First-principles data

## AgAlS2 [R3m]
hybrid DFT (HSE06) results
calculated band gap: 2.73 eV
measured: AgAlS2 (chalcopyrite, I-42d): band gap = 3.13 eV